DFT results

r2SCAN meta-GGA run on Sn₃W(PO₄)₆ (#146) finished: r2SCAN gap without SOC = 3.15 eV
r2SCAN meta-GGA run on NbFeNi (Imma) finished: theoretical Eg = 0.00 eV